a 2-atom In cluster on bare GaAs(110) (lowest flat-lying form) was studied in r²SCAN+rVV10 (remark: the flat form isn't level), where its shortest In-In distance within the cluster equals 3.57 Å, its shortest distance to a surface Ga atom equals 2.77 Å, its net Bader charge on the cluster equals 0.77 e, its net Hirshfeld spin moment on the cluster equals 0.0 μB and its adhesion energy against the free cluster frozen in this shape (positive if bound) equals 3.21 eV.